Calculated properties

crystal	system	functional	remark	result
N_O with added F near the a-Al2O3/a-InGaZnO4 interface	6.5 Å into the a-InGaZnO4 from interface 1	HSE06	one site in one model; includes a wider rearrangement of the stack; an unsure charge correction; its depth differs with its charge; not checked against measurements	ΔE_pass relative to F2 molecules, E_F at mid-gap of a-InGaZnO4 (negative = exothermic) -3.15 eV; reaction energy of passivation by HF with release of 1/2 H2, Fermi level at midgap of amorphous InGaZnO4 (negative = exothermic) -0.24 eV
C on Si's site with added F near the interface of nitrided SiO2 on the polar faces of 4H-SiC	0.7 Å into the 4H-SiC from interface 1 (4H-SiC Si face (0001), SiO2 nitrided)	HISS	one site in one model; not checked against measurements	passivation energy (negative if exothermic) relative to molecular F2, for E_F at the 4H-SiC mid-gap -4.45 eV; energy of passivation by HF with release of 1/2 H2 (exothermic if negative), Fermi level at mid-gap of 4H-SiC -1.41 eV
interfacial N dangling bond backed by three Ga, with F added, in Al2O3/GaN(0001)	distance from interface 2 1.2 Å, within GaN, (000-1) N-face in contact with Al2O3	HSE06	one site in one model; the site was built around H, so may be tight; a lower structure may be missing; the passivant doesn't stay bonded at the defect; the defect moves or rebonds away from this site; its depth differs with its charge; not checked against measurements	passivation reaction energy E_r (products minus reactants) using F2 molecules as the reference, with the Fermi level halfway between the GaN band edges -2.24 eV; energy of passivation by HF with release of 1/2 H2 (exothermic if negative), Fermi level at mid-gap of GaN 0.67 eV
regular Ge-Ge bond with 2 added F in the interfacial region of GeO2 on Ge(001)	1.1 Å from interface 1 on the Ge side	HISS	one site in one model; not checked against measurements	reaction energy ΔE for passivation with a reservoir of F2 molecules (Fermi level in the middle of the germanium band gap, negative when exothermic) -6.49 eV; passivation reaction energy (negative if exothermic) from 2 HF, releasing H2 (Fermi level at mid-gap of Ge) -0.41 eV
N dangling bond (back-bonded to two Si atoms) with added F near the Si2N2O/Si(001) interface	4.6 Å into the a-Si2N2O from interface 1	HISS	one site in one model; the site was built around H, so may be tight; a lower structure may be missing; not checked against measurements	reaction energy ΔE for passivation with a reservoir of F2 molecules (Fermi level in the middle of the silicon band gap, negative when exothermic) -1.12 eV; energy change on passivation by HF, giving off 1/2 H2, with the Fermi level at the centre of the silicon band gap (negative if energy is released) 1.92 eV
V_O with 2 F added near the interface of Al2O3 on As-terminated In0.5Ga0.5As(001)	1.0 Å from the upper As-terminated (001) face of In0.5Ga0.5As, interface 1, into amorphous Al2O3	r²SCAN	one site in one model; includes a wider rearrangement of the stack; not checked against measurements	passivation reaction energy E_r (products minus reactants) using F2 molecules as the reference, with the Fermi level halfway between the In0.5Ga0.5As band edges -9.74 eV; passivation reaction energy (negative if exothermic) from 2 HF, releasing H2 (Fermi level at mid-gap of In0.5Ga0.5As) -4.10 eV